According to r²SCAN+rVV10, C₁₆H₂₀Cu₂MgN₂O₂₂ [P-1] has an elastic constant (C44) of 18.8 GPa, an elastic constant (C55) of 14.3 GPa, an elastic constant (C66) of 11.6 GPa, an elastic constant (C14) of -1.1 GPa, an elastic constant (C15) of 1.2 GPa and an elastic constant (C16) of 7.5 GPa.